[r2SCAN+rVV10] Al0.54Ba0.25Si0.16Zr0.05O1.48 glass (remark: a learned potential made the glass): mass density = 3.738 g cm⁻³, elastic modulus = 71.1 GPa, average cation coordination number = 5.02, mean bond distance = 2.156 Å, formation energy per atom = -3.25 eV/atom
[r²SCAN] amorphous 69.3SiO2-8.5Al2O3-17TiO2-5.1B2O3 (mol%) (remark: a learned potential made the glass): zero-frequency dielectric constant = 5.59
[r2SCAN with HSE06's shift] P13Te87 glass (remark: a learned potential made the glass): real part of the refractive index at 1550 nm = 4.804
[r2SCAN with HSE06's shift] As27Ge27S26Se20 glass (remark: a learned potential made the glass): real part of the refractive index at 1550 nm = 2.862
[r2SCAN+rVV10] Zr0.46Hf0.27Ti0.27O2 glass (remark: a learned potential made the glass): mass density = 6.159 g cm⁻³, elastic modulus = 136 GPa, average cation coordination number = 6.30, mean bond distance = 2.079 Å, formation energy per atom = -3.58 eV/atom
[r2SCAN+rVV10] amorphous C66B17Si17 at 2.040 g/cm³ (remark: a learned potential made the glass): elastic modulus = 169 GPa, CN_avg = 3.36, mean bond distance = 1.672 Å, formation energy per atom = 0.487 eV/atom, p = -2.2 GPa
[r2SCAN with HSE06's shift] Hf0.59Sc0.41O1.795 glass (remark: a learned potential made the glass): calculated optical band gap Eg from the Tauc plot = 5.35 eV, real part of the refractive index at 633 nm = 2.101
[r²SCAN] Si0.72Al0.28OxNy glass (N/(N+O) = 0.2) (remark: a learned potential made the glass): zero-frequency dielectric constant = 5.60